Relaxed structures from a DFT study of the gas-phase protolysis Mo(N(CH3)2)4 + (CH3)3CNH2 → Mo((CH3)3CNH)(N(CH3)2)3 + HN(CH3)2

They can include metastable forms and fragments. Learned potentials proposed many of the starting structures.

A free molecule (10 C, 28 H, 1 Mo and 4 N atoms, singlet), relaxed in ωB97X-D3(BJ):
43
pbc="F F F"
Mo 0.081 0.286 0.525
C -1.95 -2.515 -1.939
H -2.021 -2.848 -2.987
H -2.012 -3.407 -1.294
H -2.817 -1.873 -1.715
C -0.643 -1.752 -1.68
C -0.594 -0.497 -2.555
H -0.631 -0.769 -3.621
H 0.338 0.066 -2.386
H -1.439 0.171 -2.335
C 0.563 -2.648 -2
H 1.5 -2.102 -1.808
H 0.557 -3.548 -1.363
H 0.556 -2.978 -3.053
N -0.592 -1.349 -0.268
H -0.587 -2.178 0.324
C 2.914 -0.507 0.994
H 2.407 -0.949 1.864
H 3.787 0.067 1.361
H 3.3 -1.332 0.362
N 1.992 0.348 0.264
C 2.613 0.956 -0.899
H 3.469 1.595 -0.606
H 2.997 0.2 -1.613
H 1.886 1.592 -1.429
C 0.493 0.869 3.412
H 1.418 1.268 2.97
H 0.774 0.221 4.265
H -0.09 1.718 3.821
N -0.256 0.125 2.413
C -1.504 -0.401 2.942
H -1.319 -1.11 3.772
H -2.052 -0.936 2.152
H -2.159 0.402 3.334
C -2.213 1.979 -0.317
H -2.427 2.454 -1.295
H -2.744 2.565 0.459
H -2.644 0.966 -0.335
N -0.786 1.909 -0.066
C -0.171 3.217 0.059
H -0.656 3.832 0.842
H -0.234 3.783 -0.891
H 0.894 3.112 0.319
